Compound; Symmetry; System; Theory; Remark; Result
Ga₄Al₂PBi₃Sb₂; P1; -; PET-OMat-S (machine-learned potential); -; "v_t (polycrystal) 2.098 km s⁻¹; Θ_D (elastic) 223.2 K"
InAlBP₃ (112̄0) surface; P3m1; 7.4 Å thick layer; r2SCAN+D4; doubtful: it includes the strain energy of another functional's geometry; surface energy γ 0.6 J m⁻²
Sc₅As₄S; I4/m; -; r2SCAN+SOC; doubtful: it includes the strain energy of another functional's geometry; E_form -1.8 eV/atom
Ag₄MnCoAl₂S₈; C2; -; HSE; -; largest local spin magnetic moment μ_spin 4.249 μB